DFT results

When Na$_{3}$MgAs (space group P4/nmm, No. 129) (spin-orbit: if heavy) is calculated with phonons alone in r2SCAN, at 300 K, the ρ$_{ph}$(300 K) is 13.31 μΩ cm and the electron mean free path λ at 300 K (r2SCAN, with any SOC correction) is 26.6 nm.